Simulation summary

Calculations on an interstitial iridium atom in diamond cubic silicon (Fd-3m, no. 227) (charge 0, spin 1/2, about Cs symmetry, nucleus: Si with 4 Si at 2.33 to 2.52 Å and 1 Ir at 2.44 Å, 3.96 Å from the atom with the most spin, mean of 2 alike) with HSE06 (remark: the isotropic part lacks core polarization) yield an isotropic ²⁹Si hyperfine coupling a of 7.43 MHz and an axial ²⁹Si hyperfine coupling b (A∥ = a + 2b) of -2.70 MHz.